Simulation summary

gaseous Cu(OiPr), name: isopropoxocopper | binary-encounter-Bethe (BEB) theory on G0W0 levels//ωB97X-D3(BJ) (remark: not checked against measurements) | total electron-impact ionization cross section at 10 eV: 0.241 Å² | total electron-impact ionization cross section at 12 eV: 0.779 Å² | total electron-impact ionization cross section at 15 eV: 2.21 Å² | total electron-impact ionization cross section at 20 eV: 5.16 Å² | total electron-impact ionization cross section at 30 eV: 9.47 Å² | total electron-impact ionization cross section at 50 eV: 13.4 Å²
a-Ta2O5 (4.7 OH/nm²), N atom (in C4H14N2OZr; bonded to H, 2 C and Zr; donating an H bond to O) of the adsorbed product of the step O-Zr(NMe2)3* + H2O → O-Zr(NMe2)2(OH)* + HNMe2 (earlier: Zr(NMe2)4 binds at O-H and loses NMe2 as HNMe2), adsorption density 0.79 nm⁻² | HSE06 ΔSCF on r²SCAN+rVV10 geometries (remark: its lab check passed, but had no case like this; one small patch, and a learned potential made the glass; the surface is metastable, as it has a lower form; one NMe2 had taken a further hydrogen beforehand, which the equation doesn't show; the product may have lower forms) | core-level N 1s binding energy (from the vacuum level of the adsorbate-free surface, calibrated to one measured line): 404.84 eV
cubic Y2O3 (Ia-3), Sb-on-Y substitution (Sb_{Y}), Y site type: 6 × O at mean 2.28 Å, spin polarization 1 μB at q = -1 and 0 μB at q = -2 | HISS (remark: one charge is never the lowest (negative U)) | mass-weighted displacement ΔQ between the charge states (-1/-2): 3.34 amu^½ Å | largest displacement of an atom between the charge states (-1/-2): 0.25 Å
amorphous phase of In-Ga-Zn-O with 1:4:1 cation stoichiometry, Zn atom (with a share of the trapped electrons; neighbours O at 1.89, 1.96 and 2.49 Å; nearest metal Ga at 2.40 Å; 1.46 Å from the defect) at an O vacancy (charge 0; the missing O was bonded to 1 Ga and 2 Zn; nearest metals Zn at 1.5 Å, Ga at 1.7 Å, Zn at 1.9 Å, Ga at 3.2 Å and In at 3.6 Å) | DFT-r2SCAN (remark: a learned potential made the glass; includes a lasting rearrangement of the glass) | gain of s electrons in the atom's sphere (relative to the same atom without the defect): 0.17
the transition state of the gas-phase oxidative addition IrH(CO)3 + HI → IrH2I(CO)3, singlet path | ωB97X-D3(BJ) | I-H distance (breaking bond): 1.71 Å | I-H Mayer bond order (breaking bond): 0.78 | Ir-I distance (forming bond): 3.28 Å | Ir-I Mayer bond order (forming bond): 0.18 | Ir-H distance (forming bond): 1.83 Å | Ir-H Mayer bond order (forming bond): 0.23
Sc-substituted m-phase HfO2 (P21/c) with a Sc cation fraction of 6.25% and a compensating O-vacancy fraction of 1.56%, lattice-matched to the polar phase's (001) plane under -1% biaxial strain, own minimum-energy orientation, cation disorder from a single Hf30Sc2O63 SQS | DFT-PBEsol (remark: not checked against measurements) | energy relative to the polar Pca21 film: -50.0 meV per formula unit
polar orthorhombic (Pca21) Hf0.5Zr0.5O2 with Ba on 3.12% of the cation sites and W on 3.12% of the cation sites, stress-free, one quasi-random Hf15Zr15BaWO64 cell, uniform polarization reversal with oxygen crossing the cation planes, through Pbcm | DFT (LDA) (remark: the same calculation in r2SCAN+rVV10 missed its lab check; real films switch at far lower fields) | intrinsic coercive field from the path's steepest slope (forward): 15.7 MV/cm | intrinsic coercive field from the path's steepest slope (backward): 18.8 MV/cm
monoclinic HfO2 (P21/c), Ca on Hf's site next to N on O's site, charge +1, spin 1, on the O site with 3 Hf at a mean 2.08 Å, about C1 symmetry, nucleus: O with 1 N at 1.26 Å, 2 Hf at 2.30 to 2.36 Å and 1 Ca at 2.43 Å, 1.26 Å from the atom with the most spin | DFT-HSE06 | principal ¹⁷O hyperfine value (smallest in size): 20.6 MHz | principal ¹⁷O hyperfine value (middle in size): -28.1 MHz | principal ¹⁷O hyperfine value (largest in size): -54.3 MHz | core-polarization part of the isotropic ¹⁷O hyperfine coupling: 32.8 MHz
zinc-blende SiGe (F-43m), vacancy of Si next to interstitial O, an ordered alloy, net spin 0 μB at charge 0 and 1 μB at charge -1 | DFT-r2SCAN (remark: the same atoms are lower as another defect; such energies were too low in their lab check) | vertical emission energy if radiative (electron capture at charge 0): 0.35 eV | vertical photoionization energy (electron release from charge -1): 0.52 eV | vertical emission energy if radiative (hole capture at charge -1): 0.25 eV | vertical photoionization energy (hole release from charge 0): 0.42 eV
Ga-site Al near the a-Al2O3/a-InGa3Zn2O8 interface, distance to interface 1 = 2.1 Å, in a-InGa3Zn2O8, O coordination number 4 | HISS (remark: one site in one model; shallow levels aren't counted) | stable charge across the gap of amorphous InGa3Zn2O8: 0.00 e
the gas-phase protolysis WBr5 + HI → WBr4I + HBr | ωB97M-V//ωB97X-D3(BJ) (remark: this method missed its lab check on transition metals' reaction enthalpies; strong spin-orbit coupling is left out) | reaction enthalpy at 298 K: 3.3 kJ/mol | Gibbs energy of reaction at 100 °C and 1 bar: 3.3 kJ/mol | Gibbs energy of reaction at 200 °C and 1 bar: 3.6 kJ/mol | Gibbs energy of reaction at 300 °C and 1 bar: 3.9 kJ/mol | Gibbs energy of reaction at 400 °C and 1 bar: 4.3 kJ/mol
first transition state in the aqueous cleavage of the Ga-O bond of Ga(OH)2(H2O)-OSn(OH)3 (a cluster model of an oxide of In, Ga, Zn or Sn, such as IGZO or ITO) by H2O2 (keeping its O-O bond), 3 further explicit waters, etchant at 1 mol/L, a path on which the metal first binds the new group; at this point: Ga-O forms and H transfer | B3LYP-D4/C-PCM | magnitude of the imaginary frequency: 360 cm-1 | Ga-O distance (forming bond): 2.121 Å
transition state for diffusion of O into the Si/Ti-terminated C54-TiSi2(131) surface, axes a < b < c, the most weakly bound atom of an adsorbed layer of 5.4 O atoms/nm² (4 per cell), with the others left on the surface, between its most stable site up to 2.15 Å deep and that 2.15 to 4.3 Å deep | rev-vdW-DF2 | vibrational frequency of O in the fixed host (lower of two modes across the path): 517 cm⁻¹ | vibrational frequency of O in the fixed host (higher of two modes across the path): 570 cm⁻¹
SiH3CH3 adsorbed on Co/Si-terminated CoSi(100) precovered with 13.7 Si per nm², 1.17 nm² cell | rev-vdW-DF2 | net Bader charge on the adsorbate: -0.05 e | work function change on adsorption: -0.05 eV | highest harmonic wavenumber of the adsorbate: 3021 cm-1
amorphous Si3N4 with 4.3 NH2 and 4.3 NH per nm², band of the Si-N stretch of NH bonded to two Si (mixed with the Si-N stretch of NH2 bonded to Si; one mode per cell) at the reacting site before the step N-H* + Hf(NMe2)4 → N-Hf(NMe2)3* + HNMe2, 1.2 nm² cell | DFT-PBEsol (remark: not checked against measurements; one small patch, and a learned potential made the glass; rough, from few k-points) | infrared intensity (per cell, summed over both in-plane directions): 270 km/mol
B/P co-doped amorphous silica (3 B and 2 P per 14 Si, Si28B6P4O75 supercell), reaction P-O + CH3OH → P-OCH3 + H-O of one molecule with one P-O bond, at a single typical bond 1.59 Å long, where the attacked phosphorus has 4 P–O bonds and the leaving oxygen has 1 O–P and 1 O–Si bonds 129° apart | rev-vdW-DF2 on r²SCAN+rVV10 geometries (remark: not checked against measurements; the glass is a bond-switching model) | energy of the molecule beside the bond before it reacts (relative to the free gas and the empty glass): 0.23 eV
the reaction Ta(NH2)Cp(CO)3* → Ta(NH2)Cp(CO)2* + CO* on N-terminated ε-TaN(10-11) | RPBE//rev-vdW-DF2 (remark: no saddle was found on the path) | energy of the proposed path's top above the adsorbed reactant: 0.05 eV
Si-Si bond cleavage in Si(SiH3)(OH)2-SiH3 (a cluster model of silicon) by F⁻ in aqueous solution, 1 further explicit water, etchant at 1 mol/L, associative path | PBE0-D3(BJ)/SMD//B3LYP-D4 (remark: this method missed its lab check; with so few waters the separated reactants lie too high, so the etchant seems too reactive) | Gibbs energy of the product complex relative to the separated reactants (25 °C): -96.9 kJ/mol
ordered Mg0.5Zn0.5O (Pmc21), Pt-on-Mg substitution (Pt_{Mg}), chemically ordered alloy | DFT-r2SCAN | distance from the Pt atom to its nearest neighbour, O (charge +3): 1.93 Å | displacement of the Pt atom from the lattice site (charge +3): 0.36 Å | distance from the Pt atom to its nearest neighbour, O (charge +2): 2.02 Å | displacement of the Pt atom from the lattice site (charge +2): 0.35 Å | distance from the Pt atom to its nearest neighbour, O (charge -1): 2.04 Å | displacement of the Pt atom from the lattice site (charge -1): 0.74 Å
OH-terminated α-cristobalite SiO2(101) with 4.9 OH nm⁻² as single silanols, reaction O-Ta(NMe2)4* + H2 → O-TaH(NMe2)3* + HNMe2 (co-reactant's ligand exchange; following O-H* + Ta(NMe2)5 → O-Ta(NMe2)4* + HNMe2; the grafted Ta is bonded to one O of the surface), cell area 1.63 nm² | r²SCAN+rVV10 | highest occupied level of the slab (before the step, relative to vacuum): -5.08 eV | lowest unoccupied level of the slab (before the step, relative to vacuum): -1.26 eV | change in the cell's outward dipole (at the transition state, from the surface before the step): 0.12 e Å
hydroxylated anatase TiO2 (001) facet with 4.7 singly coordinated OH groups per nm², surface O atom (bonded to Ti, and to Ti of the adsorbate; 0.1 Å below the adsorbate-free surface's top heavy atom) beside the adsorbed product of the step O-TiI3* + H2O → O-TiI2(OH)* + HI (earlier: TiI4 binds at O-H and loses I as HI), adsorption density 0.78 nm⁻² | r²SCAN on r²SCAN+rVV10 geometries (remark: the real surface's full reconstruction is left out; the product may have lower forms) | Bader charge of O (ground state): -1.07 e | Bader charge of O (with the core hole, counting its charge): -0.69 e
Si-site Ga near the a-SiO2/a-InGaZnO4 interface, 5.7 Å into the amorphous SiO2 from interface 2, at a site bonded to 4 O, Fermi level at the VBM of amorphous InGaZnO4, against α-Ga and Si | HISS (remark: one site in one model; a hybrid's energy for a metal is a doubtful reference; not checked against measurements) | formation energy (charge +1): 4.52 eV | formation energy (charge 0): 6.53 eV | formation energy (charge -1): 7.77 eV
ordered Ga0.5Al0.5Sb (P-4m2), H interstitial defect (H_{i}), chemically ordered alloy | r²SCAN+rVV10 | distance from the H atom to its nearest neighbour, Sb (charge +1): 1.74 Å | distance from the H atom to its nearest neighbour, Al (charge -1): 1.81 Å
wurtzite ZnO (P63mc), Li on Zn's site next to Na on Zn's site, charge -1, spin 1/2, about C1 symmetry, nucleus: Zn with 4 O at 1.95 to 1.99 Å, 1.99 Å from the atom with the most spin | DFT-HSE06 (remark: the isotropic part lacks core polarization) | isotropic ⁶⁷Zn hyperfine coupling a: -18.9 MHz | axial ⁶⁷Zn hyperfine coupling b (A∥ = a + 2b): -1.81 MHz
Ge, vacancy–F defect pair (V_{Ge}–F_{i}), at the measured lattice, charge 0, spin 1/2, about Cs symmetry, nucleus: Ge with 4 Ge at 2.44 to 2.46 Å, 4.03 Å from the atom with the most spin, mean of 2 alike | DFT-HSE06 (remark: sensitive to the k-mesh) | net spin on the atom (in its Voronoi cell): 0.033 electrons | net s spin on the atom (in its PAW sphere): 0.005 electrons | net p spin on the atom (in its PAW sphere): 0.014 electrons | net d spin on the atom (in its PAW sphere): 0.001 electrons
gas-phase protolysis MoH2(EtCp)2 + HI → MoH(EtCp)2I + H2 | r²SCAN-D4//ωB97X-D3(BJ) (remark: the same calculation in ωB97M-V missed its lab check on transition metals' reaction enthalpies) | reaction enthalpy at 298 K: -79.4 kJ/mol
monoclinic ZrO2, La-on-Zr substitution (La_{Zr}), spin magnetic moments of 3 and 2 μB in charge states +2 and +1, respectively | HSE06 + one-dimensional multiphonon theory (remark: the same atoms are lower as another defect; the host also self-traps holes; from an extrapolated curve; such values missed their lab check badly, and real capture can be far faster) | direct multiphonon capture cross-section at 300 K (hole capture at charge +1): 1.9e-18 cm² | direct multiphonon capture cross-section at 150 K (hole capture at charge +1): 4e-20 cm² | direct multiphonon capture cross-section at 450 K (hole capture at charge +1): 1.3e-17 cm² | direct multiphonon capture coefficient at 300 K (hole capture at charge +1): 1.2e-11 cm³/s | activation energy of the capture cross-section near 300 K (hole capture at charge +1): 0.13 eV
the reaction SiHCl3* → SiCl3* + H* on Si-terminated TaSi2(10-12) precovered with 11.8 Si per nm², 1.53 nm² cell | harmonic transition-state theory on rev-vdW-DF2 (remark: this method missed its lab check on clean surfaces' barriers; may be too fast, as any rise to the separated fragments isn't counted) | log10 of the forward rate constant in s⁻¹ (200 °C): 5.0 | log10 of the forward rate constant in s⁻¹ (300 °C): 6.2 | log10 of the forward rate constant in s⁻¹ (400 °C): 7.0 | log10 of the reaction probability per collision from the gas (300 °C): -5.7
H interstitial in amorphous In-Ge-O (In:Ge = 5:1), 155-atom supercell, sample 5, EF at the CBM, referenced to ½H2 | DD-PBE0 (remark: a learned potential made the glass; the activation energy is too high, to judge by measurements on In-Ga-Zn oxides) | lowest formation energy plus long-range migration barrier (charge +1): 0.02 eV
amorphous phase of In-Ga-Zn-O with 3:1:1 cation stoichiometry, O atom (bonded to 3 In and 1 Ga; 3.71 Å from the defect) at interstitial H (charge +1; as a hydroxyl; nearest metals In at 2.4 Å, Zn at 2.6 Å, In at 2.6 Å, In at 2.9 Å and Ga at 3.0 Å) | HSE06 on r²SCAN geometries (remark: such values missed their lab check; a learned potential made the glass) | quadrupole coupling C_Q of ¹⁷O: 0.98 MHz
HfOF2 in amorphous form, reaction Hf(C2H5)2* + 2 F* → Hf vacancy + HfF2(C2H5)2(g) at a top Hf atom (originally bonded to 6 F), 1.39 nm² supercell | HSE06-D3(BJ)//r²SCAN+rVV10 (remark: not checked against measurements; one site of one small amorphous model) | desorption energy of the etch product: 2.77 eV
Ir(111) with one fcc-bound O atom per four top-layer Ir atoms (2×2 periodicity), O atom (bonded to S) of intact adsorbed SOCl2, adsorption density 0.98 nm⁻² | r²SCAN ΔSCF on r²SCAN+rVV10 geometries (remark: not checked against measurements; at best metastable, as a reacted form is lower) | core-level O 1s binding-energy shift (relative to O bonded to S in gaseous SOCl2, after adding the adsorbate-free surface's work function): -2.65 eV | initial-state part of the O 1s shift (relative to O bonded to S in gaseous SOCl2, after adding the adsorbate-free surface's work function): -0.02 eV | final-state (screening) part of the O 1s shift (relative to O bonded to S in gaseous SOCl2, after adding the adsorbate-free surface's work function): -2.63 eV